Calculated properties

crystal	symmetry	method	ΔE_mix vs. P4/mmm FeNi5P and P4/mmm FeNi5As [meV atom⁻¹]
AsFe2Ni10P	#139	GGA-PBEsol	7.693